Calculated properties

Q: What does DFT (r2SCAN) give for Au1 Ca2 P2 in P4/mbm?
A: The width of the middle 80% of the filled Au d states is 2.09 eV.